DFT results

crystal  space group  case  method  result
NaBiCl4  C2/m  2D form, thickness 1 layer  HSEsol  EA 4.62 eV
ZrWC2(11-20) surface  P-6m2  9.3-Å-thick slab  DFT (PBEsol)  surface energy 3.59 J m-2
ordered AlAs0.75P0.25  P-43m  -  DFT (PBEsol)  cell volume per atom 22.3 Å³/atom
TaWN2  P3m1  -  DFT (PBE)  DOS within ~0.2 eV of E_F 0.776 states/eV per atom; ⟨v_F⟩ 2.661 10⁵ m/s